Simulation summary

HSE06 hybrid DFT run on orthorhombic V2Ti2AlS8 in Imm2, No. 44 finished: calculated smallest direct gap = 1.01 eV
HSE06 hybrid DFT run on triclinic C2H8Ag2ClN5O3S2 in P-1, No. 2 finished: calculated smallest direct gap = 3.73 eV, calculated fundamental gap including spin–orbit effects = 3.71 eV
HSE06 hybrid DFT run on AuGa4S7 in Pmn21 finished: calculated smallest direct gap = 0.64 eV, calculated fundamental gap including spin–orbit effects = 0.60 eV
HSE06 hybrid DFT run on monoclinic V2TaCsO8 in P21/m, No. 11 finished: calculated smallest direct gap = 4.27 eV, calculated fundamental gap including spin–orbit effects = 4.22 eV, calculated smallest direct gap including spin–orbit coupling (SOC) = 4.27 eV